Q: What does LAK + a wind-force scattering model give for the jump of one solute Ir atom into a neighboring Au vacancy in Au (gold) [Fm$\bar{3}$m] (2.92 Å hop along (0, 0.5, 0.5) in fractional coordinates) (remark: the same calculation in r2SCAN missed its lab check; may depend on the cell's size)?
A: The electromigration wind-force coefficient K, Z*$_{wind}$ × ρ, with j parallel to the jump vector (negative = force in the direction of electron flow) is -427 μΩ-cm.

Q: What does ωB97M-V//r2SCAN+rVV10 give for the reaction Al* + NH3(g) → Al(NH3)* at the added Al atom (originally bonded to 5 F) on α-AlF$_{3}$(01$\bar{1}$2) plus one AlF$_{3}$ unit (A = 1.92 nm² per surface cell) (remark: not checked against measurements; a state may be metastable)?
A: The reaction energy of the ligand's uptake is -1.09 eV.

Task: estimate the optB88-vdW//rev-vdW-DF2 result for the surface reaction CCHCHCHCCC(ads) + O(ads) → CCCHCHCCC(ads) + OH(ads) on Mo(110) (remark: not checked against measurements).
Answer: energy of reaction with all species adsorbed separately 0.63 eV

Q: What does r2SCAN give for an O atom (bonded to 2 In, 1 Ga and 1 Zn at 1.86 to 2.32 Å) in amorphous InGaZnO_x (In/Ga/Zn molar ratio 2/2/1) (undefected host, quenched structure no. 3) (remark: such values missed their lab check; a learned potential made the glass)?
A: The ¹⁷O quadrupolar coupling constant C_Q is -1.60 MHz and the asymmetry parameter of the nuclear quadrupole interaction is 0.39.

Task: estimate the DD-PBE0 on HSE06 geometries result for B on Si's site next to a vacancy of O in alpha-quartz SiO2 [P3221] (charge 0, spin 1/2, about C1 symmetry, nucleus: O with 1 B at 1.36 Å and 1 Si at 1.61 Å, 3.95 Å from the atom with the most spin).
Answer: isotropic hyperfine parameter a for ¹⁷O -3.57 MHz, ¹⁷O anisotropic HFCC A$_{aniso}$ (A∥ = A$_{iso}$ + 2A_aniso) -1.04 MHz, ¹⁷O C$_{Q}$ -6.49 MHz and Voronoi atomic spin population ρ 0.013 electrons

Task: estimate the LAK on r2SCAN geometries result for an O atom (bonded to 3 In and 1 Ga; 3.17 Å from the defect) at interstitial H (charge -1; as H on metal; nearest metals Zn at 1.7 Å, In at 2.0 Å, In at 2.6 Å, Zn at 3.0 Å and Ga at 3.1 Å) in amorphous In-Ga-Zn oxide (In:Ga:Zn = 1:2:1) (remark: such values missed their lab check; a learned potential made the glass; usually not the lowest form at this charge).
Answer: ¹⁷O quadrupolar coupling constant C_Q 2.03 MHz

Q: What does ωB97X-D3(BJ) give for gaseous Ni(MeCp)(OH) (name: hydroxo(methylcyclopentadienyl)nickel)?
A: The Hirshfeld charge q(Ni) is 0.30 e, the total Hirshfeld charge of the CH₃C₅H₄ fragment is -0.03 e, the Hirshfeld partial charge of the OH fragment is -0.27 e, the integrated spin density on the Ni atom (Hirshfeld partitioning) is 1.48, the methylcyclopentadienyl Hirshfeld spin population is 0.32 and the integrated spin density on the OH ligand (Hirshfeld partitioning) is 0.20.

Task: estimate the optB86b-vdW result for a 3-layer stack of MoSi2N4 in AbBcBbA BaAcAaB AbBcBbA stacking (sites lettered from the bottom, anions in capitals) (remark: not checked against measurements).
Answer: separation of the closest atomic planes of layers 1 and 2 (numbered bottom to top) 2.887 Å and separation of the closest atomic planes of layers 2 and 3 (numbered bottom to top) 2.887 Å